formula & symmetry & method & result \\
\hline
C1 Co1 In1 Mn2 & P4/mmm, No. 123 & r2SCAN meta-GGA & In 5p PDOS per atom integrated over occupied states 2.7; normalized first moment of the occupied In 5p projected density of states about EF -3.56 eV; C 2p PDOS per atom integrated over occupied states 3.6; normalized first moment of the occupied C 2p projected density of states about EF -4.97 eV \\
In1 Mg1 Sr1 & P-62m, No. 189 & r2SCAN meta-GGA & incompressibility 33 GPa \\
Co1 Cr1 Ge1 Mn1 & F-43m, No. 216 & r2SCAN meta-GGA & unscreened Drude ħω_p 2.02 eV; energy of the lowest-lying plasmon 18.04 eV; total solar absorptance of an opaque surface 45 %; VLT (10 nm film) 15 %; mean interband ε″ (800–2500 nm) 27 \\
C6H5N5 & Cc, No. 9 & r2SCAN+rVV10 & formation energy 0.1 eV/atom \\
Ca1 F6 Rh1 & C2/m, No. 12 & HSE06 hybrid DFT & max abs(m) in Rh atomic spheres 0.62 μB \\
C16H34Cu2N8O2PtS4 & P-1, No. 2 & r2SCAN+rVV10 & Bader volume averaged over S sites 26.4 Å³ \\
Co2 In1 N1 Ni1 & P4/mmm, No. 123 & r2SCAN meta-GGA & dNN(Co–N) 1.90 Å; dNN(Ni–N) 1.95 Å; dNN(Ni–In) 2.68 Å \\
Bi1 Br1 Se1 & Pnma, No. 62 & r2SCAN+rVV10 & Bi 6s PDOS per atom integrated over occupied states 1.9; centroid of the occupied Bi 6s PDOS (E_VBM = 0) -9.86 eV; Bi 6p PDOS per atom integrated over occupied states 2.2; Se 4p PDOS per atom integrated over occupied states 4.4; centroid of the occupied Se 4p PDOS (E_VBM = 0) -1.84 eV; Br 4p PDOS per atom integrated over occupied states 5.4 \\
Bi1 C1 Ca1 Y2 & P4/mmm, No. 123 & r2SCAN meta-GGA & electric field gradient Vzz at C 0.94 ×10²¹ V/m²; C quadrupolar asymmetry parameter ηQ 0.00; electric field gradient Vzz at Bi 11.5 ×10²¹ V/m²; Bi quadrupolar asymmetry parameter ηQ 0.00; Bi NQCC (absolute value) 117 MHz; highest Bi NQR frequency 19.6 MHz \\
Fe1 Ir2 Y2 & Immm, No. 71 & r2SCAN meta-GGA & dNN(Fe–Ir) 2.53 Å; dNN(Y–Ir) 2.94 Å \\
Ca2 O6 Rh1 Ru1 & P21/c, No. 14 & r2SCAN meta-GGA & hole effective mass at 13° from the c* axis 2.0 m0; mh* (13° from a) 2.8 m0; mh* (∥ b) 3.0 m0 \\
Ba2 Pd3 Rh1 Sb4 & P-4m2, No. 115 & r2SCAN meta-GGA & (ρλ)_max (worst transport axis) 109 ×10⁻¹⁶ Ω m² \\
Br1 Cr2 O4 P1 & P21/c, No. 14 & r2SCAN+U & incompressibility 69 GPa \\
ordered Mg0.5Cd0.5S & I-42d, No. 122 & r2SCAN+SOC & valence-band spin-orbit splitting ΔSO 0.063 eV; VB spin splitting 0.00 meV; spin-splitting coefficient αVB 0.05 eV Å; conduction-electron spin splitting 0.00 meV \\
C24H22CoN8O4S2 & P-1 & r2SCAN+rVV10 & magnetization 0.056 T \\
Ti5Te & Cmmm & r2SCAN meta-GGA & largest magnetic moment from the spin density integrated over an atomic sphere 1.08 μB \\
Na4 Pa1 Pu3 S8 & R-3m, No. 166 & r2SCAN meta-GGA & mean Bader effective charge QB of Na 0.87 e; mean Bader effective charge QB of Pa 2.19 e; mean Bader effective charge QB of Pu 1.72 e; mean Bader effective charge QB of S -1.35 e \\
La3MgAl2O9 & P-3m1 & r2SCAN meta-GGA & unscreened Drude ħω_p 1.62 eV; lowest principal unscreened plasma frequency 1.26 eV; energy of the lowest-lying plasmon 1.24 eV; width of the transparent region above the plasmon frequency 0.00 eV; total solar absorptance of an opaque surface 82 %; VLT (10 nm film) 96 % \\
Br6 H1 Mo1 Tl1 & C2, No. 5 & r2SCAN+U+rVV10 & electric field gradient Vzz at Tl 8.56 ×10²¹ V/m²; Tl quadrupolar asymmetry parameter ηQ 0.56; electric field gradient Vzz at Mo 4.36 ×10²¹ V/m²; Mo quadrupolar asymmetry parameter ηQ 0.08; Mo NQCC (absolute value) 2.32 MHz; highest Mo NQR frequency 0.695 MHz \\
Hf2 Ir1 Mn1 & P4/mmm, No. 123 & r2SCAN meta-GGA & dNN(Hf–Ir) 2.78 Å; dNN(Hf–Mn) 2.78 Å \\
ordered Ba0.5Sr0.5MgIn & P-3m1, No. 164 & r2SCAN meta-GGA & Ba 5p PDOS per atom integrated over occupied states 6.0; normalized first moment of the occupied Ba 5p projected density of states about EF -14.14 eV; In 5s PDOS per atom integrated over occupied states 1.6; normalized first moment of the occupied In 5s projected density of states about EF -5.25 eV; In 5p PDOS per atom integrated over occupied states 3.5; normalized first moment of the occupied In 5p projected density of states about EF -1.20 eV \\
CsNa2Bi & P-3m1 & r2SCAN+rVV10 & E(VB) − E(VB−1) 0.00 eV \\
C26H42Si2 & P-1, No. 2 & r2SCAN+rVV10 shifted to the HSE06 gap & refractive index at 589 nm at 18° to the c axis 1.59; refractive index n at 30° from [100] (λ = 589 nm) 1.59; RI at 589 nm (vibration direction 50° from b) 2.76 \\
half-Heusler LiInSn & - & r2SCAN meta-GGA & plasma frequency ωp 1.21 eV; rms Fermi velocity ⟨v_F²⟩^(1/2) 5.75 ×10⁵ m/s; ρλ 201 ×10⁻¹⁶ Ω m² \\
Heusler MgNi2In & - & r2SCAN meta-GGA & ε2^inter(0.5 eV) 6.6; ε2^inter(0.75 eV) 6.3; ε2^inter(1 eV) 9.4; ε2^inter(1.25 eV) 11; ε2^inter(1.5 eV) 11; ε2^inter(2 eV) 8.5 \\
Hf3 Pt2 Si3 & Cmcm, No. 63 & r2SCAN meta-GGA & formation energy -1.1 eV/atom \\
Fr2Tl3Br5 & C2/m & r2SCAN+SOC & VB spin splitting 0.00 meV; spin-splitting coefficient αVB 0.00 eV Å; conduction-electron spin splitting 0.00 meV; conduction-band spin-splitting coefficient α 0.00 eV Å \\
Sr6Bi2PSe & P21/c & r2SCAN+rVV10 & 4d-projected local density of states at the Fermi level per eV per strontium atom 0.31; 6s-projected local density of states at the Fermi level per eV per bismuth atom 0.013; 6p-projected local density of states at the Fermi level per eV per bismuth atom 0.088; 3p-projected local density of states at the Fermi level per eV per phosphorus atom 0.031; 4p-projected local density of states at the Fermi level per eV per selenium atom 0.019 \\
Cl4 Ga1 Rb1 & Pnma, No. 62 & r2SCAN+rVV10 shifted to the HSE06 gap & n∞ 1.64; high-frequency relative permittivity 2.70; index of refraction n for 589 nm light 1.66; birefringence in the long-wavelength limit 0.012; optical anisotropy Δn (589 nm) 0.012; Vd 47 \\
YbRh6As4 & P-6m2 & r2SCAN meta-GGA & density of states at the Fermi level 0.74 per eV per atom \\
C7H9N3O & P21/c, No. 14 & r2SCAN+rVV10 & energy above the hull (EAH) 180 meV/atom; cohesive energy (E_coh) 4.78 eV/atom; crystal density 1.45 g/cc \\
C2H10MgN8O4 & P21/c, No. 14 & r2SCAN meta-GGA & r2SCAN gap without SOC 5.63 eV \\